formula, space group, system, theory, remark, result
monoclinic Pt7Ru5, Cm, "substitutional nickel on the platinum site (site 1 of 7), substitution level 1/21", vdW-DF2, -, D(E) averaged from about 0.4 eV below to about 0.4 eV above EF 1.092 states/eV per atom
AuCu4Sn, F-43m, "neutral Sn vacancy, 24-atom cell", optB88-vdW, -, D(E) averaged from about 0.4 eV below to about 0.4 eV above EF 0.354 states/eV per atom
monoclinic HfNiPt2Si4, Pm, "substitutional aluminum on the silicon site (next to 2 Ni), substitution level 1/16", DFT-HSE06, -, energy of substitution -0.39 eV
tetragonal Cu3NiSc4, P4/mmm, -, PET-OMat-S (machine-learned potential), -, Hill-averaged shear modulus GH 35.73 GPa; polycrystalline Young's modulus (Hill) 94.82 GPa; C11 123.9 GPa; C12 74.69 GPa; C13 76.13 GPa; C33 119.9 GPa
monoclinic AsGa4P2Sb, Pm, "substitutional tin on the arsenic site, substitution level 1/4", DFT-HSE06, doubtful, energy of substitution 1.84 eV
rhombohedral InSSc3, R-3m, "substitutional bismuth on the indium site, substitution level 1/7", DFT-HSE06, -, D(E) averaged from about 0.4 eV below to about 0.4 eV above EF 0.600 states/eV per atom
cubic CoGaMnRu, F-43m, -, DFT-r2SCAN, -, cell volume per atom 12.5 Å³ per atom
tetragonal BiMgRb, P4/nmm, "neutral missing bismuth atom, supercell size: 24 atoms, reference: pure elements", SevenNet-0 (machine-learned potential), -, defect formation energy 1.55 eV
tetragonal Cl4FK2V, P4/mmm, -, DFT-r2SCAN, -, lattice parameter a 7.262 angstrom; cell length c 3.883 angstrom
m-O2Zr, -, "substitutional calcium on the zirconium site, substitution level 1/8", DFT-PBEsol, -, total spin moment ms of the cell 2 Bohr magnetons; highest spin magnetic moment among all atomic sites 0.419 Bohr magnetons
monoclinic ReS5SeW2, Cm, "two-dimensional crystal, 2-layer stack", r2SCAN+D3(BJ), -, mean distance to the closest neighbouring atom 2.397 angstrom; distance between the outermost atomic planes 9.445 angstrom; mean interlayer spacing ⟨d⟩ 6.221 angstrom
tetragonal BeCd4Te5, I-4, "substitutional thallium on the cadmium site, substitution level 1/12", DFT-PBEsol, -, energy of substitution 1.11 eV